| crystal | space group | method | result |
|---|---|---|---|
| tetragonal magnesium orthotitanate | - | DFT (PBE) | computed E$_g$ 3.61 eV |
| ScPO4 | I-4 | DFT (LDA) | B$_0$ 98 GPa |